YBiO2F2 (No. 115), neutral V_Y, 24-site supercell | DD-RSH-CAM | calculated occupied-unoccupied gap: 2.668 eV | total spin magnetic moment of the cell: 1 μ_B | maximum site-projected spin moment: 0.266 μ_B
Mg2TiIr5B2 (No. 127), Ta_Ti, sublattice concentration 1/4 | BEEF-vdW | mean density of states in a window of roughly ±0.4 eV centred on E_F: 0.207 states/eV per atom